Computed values

Calculations on cubic Ba2NiUO6 (#225) with r2SCAN+U (remark: without scattering by spins) yield a lattice thermal conductivity along the a axis at 300 K from the Boltzmann transport equation with r2SCAN+U of 4.59 W m-1 K-1, a r2SCAN+U phonon thermal conductivity in the b direction at 300 K from the Boltzmann transport equation of 4.59 W m-1 K-1, a lattice thermal conductivity along the c axis at 300 K (BTE, r2SCAN+U) of 4.59 W m-1 K-1, a phonon thermal conductivity κ_ph in the direction where it is highest, from the Boltzmann equation with r2SCAN+U at 300 K of 4.59 W m-1 K-1 and an average κ_L at 300 K without isotope scattering (r2SCAN+U, phonon BTE) of 4.60 W m-1 K-1.
Calculations on rhombohedral lanthanum chromium borate (#155) with r2SCAN+U (remark: without scattering by spins) yield a lattice thermal conductivity along the a axis at 300 K from the Boltzmann transport equation with r2SCAN+U of 8.96 W m-1 K-1, a r2SCAN+U phonon thermal conductivity in the b direction at 300 K from the Boltzmann transport equation of 8.96 W m-1 K-1, a lattice thermal conductivity along the c axis at 300 K (BTE, r2SCAN+U) of 8.18 W m-1 K-1, a phonon thermal conductivity κ_ph in the direction where it is highest, from the Boltzmann equation with r2SCAN+U at 300 K of 8.96 W m-1 K-1 and an average κ_L at 300 K without isotope scattering (r2SCAN+U, phonon BTE) of 8.75 W m-1 K-1.
With r2SCAN+U, we obtain for tetragonal manganese orthotitanate (#95) (remark: without scattering by spins) a lattice thermal conductivity along the a axis at 300 K from the Boltzmann transport equation with r2SCAN+U of 6.90 W m-1 K-1, a r2SCAN+U phonon thermal conductivity in the b direction at 300 K from the Boltzmann transport equation of 6.90 W m-1 K-1, a lattice thermal conductivity along the c axis at 300 K (BTE, r2SCAN+U) of 7.28 W m-1 K-1, a phonon thermal conductivity κ_ph in the direction where it is highest, from the Boltzmann equation with r2SCAN+U at 300 K of 7.28 W m-1 K-1 and an average κ_L at 300 K without isotope scattering (r2SCAN+U, phonon BTE) of 7.04 W m-1 K-1.
With r2SCAN+U+rVV10, we obtain for hexagonal lithium peroxide a lattice thermal conductivity along the a axis at 300 K from the Boltzmann transport equation with r2SCAN+U of 8.40 W m-1 K-1, a r2SCAN+U phonon thermal conductivity in the b direction at 300 K from the Boltzmann transport equation of 8.40 W m-1 K-1, a lattice thermal conductivity along the c axis at 300 K (BTE, r2SCAN+U) of 6.24 W m-1 K-1, a four-phonon contribution to the total scattering rate of heat-carrying phonons at 300 K (BTE, r2SCAN+U) of 16.5 %, a phonon mean free path at 50% cumulative lattice thermal conductivity at 300 K (BTE, r2SCAN+U) of 7.4 nm and an average κ_L at 300 K without isotope scattering (r2SCAN+U, phonon BTE) of 7.78 W m-1 K-1.